Simulation summary

jacutingaite (HgPt₂Se₃)
functional: PBEsol with spin-orbit coupling
PBEsol+SOC band gap: 0.00 eV